Within r2SCAN+rVV10 shifted to the HSE06 gap, C7H7IN2O3 (#2) is found to have a calculated E_onset − Eg of 0.04 eV, an absorption threshold for vertical transitions at α = 10 μm⁻¹ of 2.56 eV, a 589 nm absorption coefficient due to k-conserving transitions of 0.00 per μm and a η_max of an ideal 0.5 μm thick solar cell (direct transitions only) of 14.3 %.

Within r2SCAN+rVV10, TaS2BrCl (P-1) is found to have a volume per atom of 23 Å³ per atom.

Within HSE06 hybrid DFT, Nb3TeICl6 (#156) is found to have a calculated smallest direct gap of 1.57 eV, a calculated band gap with SOC of 1.56 eV and a calculated direct gap Eg,dir with spin-orbit coupling included of 1.56 eV.

Within r2SCAN+U, SrV2O4 (#59) is found to have an electron effective mass along [100] of 6.0 m_e, an electron effective mass along c of 6.7 m_e and an electron effective mass along the b axis of 32 m_e.

Within r2SCAN+rVV10, K3LiU2S6 (#12) is found to have an enthalpy of formation of -1.7 eV/atom.

Within r2SCAN meta-GGA, Zr5TiIr6 (#12) (remark: metallic, and in good metals electrons carry most of the heat) is found to have a Pugh's ratio B/G of 2.81, a longitudinal sound velocity of 4.82 km/s, a transverse acoustic velocity of 2.37 km/s, a Debye velocity of 2.66 km/s, a Debye temp. of 304 K and a κL,min of 0.78 W/m·K.

Within r2SCAN+rVV10, C22H30O6S2 (#2) is found to have a main component Vzz of the EFG tensor at S of 2.04 ×10²¹ V/m², an electric field gradient asymmetry η at the sulfur nucleus of 0.74, a S quadrupolar coupling magnitude of 3.42 MHz and a maximum sulfur nuclear quadrupole resonance (NQR) frequency of 1.86 MHz.

Within r2SCAN meta-GGA, LaPt3Ge (#107) is found to have a mean imaginary dielectric constant ε₂ due to interband transitions at wavelengths of 800 to 2500 nm of 37.

Ca3HfPd4 (#123) was studied in r2SCAN meta-GGA, where its volume per atom equals 21 Å³ per atom.

Cr2Ti2O7 (#12) was studied in r2SCAN+U shifted to the HSE06 gap, where its long-wavelength index of refraction equals 2.09, its high-frequency dielectric constant equals 4.38, its n(589 nm) equals 2.15, its long-wavelength birefringence equals 0.122, its 589 nm birefringence equals 0.130 and its νd equals 25.

Within r2SCAN+rVV10 shifted to the HSE06 gap, Fr2YCuBr6 (#225) is found to have a long-wavelength index of refraction of 1.88, a high-frequency dielectric constant of 3.55, a n(589 nm) of 1.93, a νd of 29, an absorption threshold for vertical transitions at α = 1 μm⁻¹ of 4.37 eV and a calculated E_onset − Eg of 0.28 eV.

Zn2InBi2 (I4/mmm) was studied in r2SCAN+rVV10, where its DOS at EF with SOC equals 0.36 per eV per atom.